[r2SCAN+rVV10] Sr₂InSbP (P2₁/m): DOS at EF with SOC = 0.41 per eV per atom
[r²SCAN] intermetallic Mg₃Ag₂Bi (P4/mmm): DOS at EF with SOC = 0.27 per eV per atom
[r2SCAN+rVV10] W₃MoTe₆Se₂ (P6̄m2): DOS at EF with SOC = 0.015 per eV per atom
[r²SCAN] intermetallic MgHfRhIn (P4mm): DOS at EF with SOC = 0.33 per eV per atom
[r²SCAN] intermetallic ScZrRuIr (F4̄3m): DOS at EF with SOC = 0.21 per eV per atom, SOC-corrected cohesive energy = 6.44 eV/atom
[r²SCAN] intermetallic Ba₇Pd₄Au (Cm): DOS at EF with SOC = 0.54 per eV per atom
[r²SCAN] intermetallic Ru₂GaSn (Fm3̄m): DOS at EF with SOC = 0.33 per eV per atom
[r2SCAN+rVV10] Y₄SiSb₂ (I4̄2d): DOS at EF with SOC = 0.54 per eV per atom
[r²SCAN] intermetallic SrMgAg₂Au₄ (R3̄m): DOS at EF with SOC = 0.38 per eV per atom
[r²SCAN] YPt₅Si₂ (yttrium platinum silicide) (Immm): DOS at EF with SOC = 0.42 per eV per atom, SOC-corrected cohesive energy = 5.82 eV/atom
[r²SCAN] Pd₅AlTe (palladium aluminum telluride) (P4/mmm): DOS at EF with SOC = 0.47 per eV per atom
[r2SCAN+rVV10] ScZrTe3 (C2/m): DOS at EF with SOC = 0.50 per eV per atom
[r2SCAN+rVV10] Ba₃AuP (barium gold phosphide) (P2₁/m): DOS at EF with SOC = 0.58 per eV per atom
[r²SCAN] intermetallic Pt₂Au₇ (P6̄2m): DOS at EF with SOC = 0.40 per eV per atom
[r²SCAN] CaCo₂SbN (Cmcm): DOS at EF with SOC = 0.24 per eV per atom
[r2SCAN+rVV10] Y₂Ni₂IBr (P3m1): DOS at EF with SOC = 0.60 per eV per atom
[r²SCAN] intermetallic Y₄RuIr₃ (P4/mmm): DOS at EF with SOC = 0.34 per eV per atom, SOC-corrected cohesive energy = 5.91 eV/atom
[r²SCAN] intermetallic Ba₂AgAu₃In₄ (P4̄m2): DOS at EF with SOC = 0.57 per eV per atom
[r²SCAN] Nb₃AuC₂ (niobium gold carbide) (P6₃/mmc): DOS at EF with SOC = 0.42 per eV per atom
[r²SCAN] SrPdAu4 (F-43m): DOS at EF with SOC = 0.22 per eV per atom
[r²SCAN] BaPtCuSb₂ (barium platinum copper antimonide) (P4/nmm): DOS at EF with SOC = 0.30 per eV per atom
[r²SCAN] Ti₅SnSb₂ (titanium tin antimonide) (I4/mcm): DOS at EF with SOC = 0.88 per eV per atom
[r²SCAN] Pd₆SnSb₂ (palladium tin antimonide) (P6̄2m): DOS at EF with SOC = 0.31 per eV per atom
[r²SCAN] intermetallic BaPt₂Sn₂ (P4/nmm): DOS at EF with SOC = 0.47 per eV per atom